Calculated properties

[r2SCAN meta-GGA] Ca3YS4 (space group Cmmm, orthorhombic): unscreened free-carrier plasma energy ħω_p = 3.55 eV, smallest principal Drude plasma energy ħω_p = 3.33 eV, lowest-energy plasmon = 1.67 eV, onset of interband transitions = 4.07 eV, transparency bandwidth above the plasmon resonance = 2.40 eV, total solar absorptance of an opaque surface = 65 %
[HSE06 hybrid DFT] C6H3ClN2O4 (space group P2_12_12_1, orthorhombic): theoretical electronic band gap = 3.31 eV